Calculated properties

2H-BaMnO3(10-10) surface (P6_3/mmc) by r2SCAN+U -> surface energy σ 0.65 J/m²
Cu2SiTe3 (Cc) by DFT (r2SCAN) -> ρ_calc 5.73 g/cc, energy relative to the most stable decomposition products 23 meV/atom, atomisation energy per atom 3.32 eV/atom [observed: Cu2SiTe3 (cubic, F-43m): density 5.69 g/cm³ (calculated from X-ray cell)]
HfGeO4 (Cmmm) by DFT (r2SCAN) -> r2SCAN-calculated ε_inf 4.32
CaTa6O12 (Imm2) by DFT (r2SCAN) -> net magnetic moment μ 0.00 μ_B/atom
V2Mo2O11 (C2/m), (001) surface by r2SCAN+U -> surface energy σ 0.15 J/m²
C (Immm) by Boltzmann equation in r2SCAN+rVV10 -> ratio of coherence conductivity κc to total lattice thermal conductivity κL at 300 K (BTE with the r2SCAN functional) 0.20 %, r2SCAN Boltzmann-equation mean phonon linewidth relative to frequency at 300 K 0.13 %, average lattice thermal conductivity at 300 K from the Boltzmann transport equation with r2SCAN 87.51 W/(m K) [observed: C (diamond, Fd-3m): thermal conductivity 2000 W/(m K) (293 K)]
CsZn2Sb2(001) surface (I4/mmm) by DFT (r2SCAN) -> E_vac − EF 1.30 eV
Ti5O9 (C2/m) by DFT (r2SCAN) -> formation enthalpy -3.23 eV/atom [observed: Ti5O9 (P-1): formation enthalpy -4319.5 kJ/mol (298 K)]
LaZn3Si (I4mm) by DFT (r2SCAN) -> energy relative to the most stable decomposition products -4 meV/atom, density of states at the Fermi level 0.27 per eV per atom
HgZnSe2(110) surface (Pna2_1) by DFT (r2SCAN) -> surface energy σ 0.24 J/m²
CsKI2 (R-3m) by G0W0 from r2SCAN (with r2SCAN's spin-orbit coupling added) -> calculated lowest direct G₀W₀ quasiparticle gap including SOC 6.12 eV, calculated difference between the direct and fundamental band gaps (G0W0+SOC) 0.00 eV
cubic Laves phase UOs2 by DFT (r2SCAN) -> largest site-resolved magnetic moment 1.90 μB, magnetisation μ0M 0.44 T, abs((N_↑ − N_↓)/(N_↑ + N_↓)) at EF 54 %, magnetic energy difference ΔE = E_other − EFM (lowest-energy other order) 36 meV per magnetic atom